Simulation summary

[r2SCAN+D3(BJ)] TiP₂S₆ (space group R3): harmonic average of the effective mass of holes over crystal directions = 1.218 m_e
[LDA] ordered BiSb₂O₄Br₀.₅Cl₀.₅ (space group I4/mmm): harmonic average of the effective mass of holes over crystal directions = 0.671 m_e
[TASK] Ba₃SiS₃O₂ (space group Cmm2) (remark: doubtful): harmonic average of the effective mass of holes over crystal directions = 0.715 m_e
[rVV10] LiH₂N (space group C2/c), two-dimensional crystal, 3 layers: harmonic average of the effective mass of holes over crystal directions = 0.915 m_e
[PBEsol] ordered K₀.₂₅Na₀.₇₅CuS (space group C2/m) (remark: doubtful: the gap is so narrow that the bands may be inverted): harmonic average of the effective mass of holes over crystal directions = 0.171 m_e
[HSE06+D3(BJ)] ordered Si₀.₂₅Ge₀.₇₅S₂ (space group P1) (remark: doubtful): harmonic average of the effective mass of holes over crystal directions = 1.425 m_e
[r2SCAN] PdPt₃O₂Cl₄ (space group C2/m): harmonic average of the effective mass of holes over crystal directions = 1.600 m_e, energy of mixing ΔE_mix (reference states: Pd₂OCl₂ and Pt₂OCl₂, both in space group I41/amd) = -2.420 meV atom⁻¹
[r2SCAN] RbCrSe2 (space group P-3m1): harmonic average of the effective mass of holes over crystal directions = 0.708 m_e, maximum local spin moment = 3.209 Bohr magnetons
[WC] ordered Li₂Ba₀.₅Sr₀.₅O₂ (space group C2/m) (remark: doubtful): harmonic average of the effective mass of holes over crystal directions = 1.434 m_e
[SCAN+rVV10] ordered Tl₂Zn₀.₅Hg₀.₅SnS₄ (space group P2): harmonic average of the effective mass of holes over crystal directions = 0.897 m_e
[PBEsol] SrCaSO (space group I4₁md): harmonic average of the effective mass of holes over crystal directions = 0.906 m_e, maximum phonon frequency at Γ (simulation cell) = 386.5 cm-1
[r2SCAN+rVV10] Sn3O4 (space group P21/c): harmonic average of the effective mass of holes over crystal directions = 2.464 m_e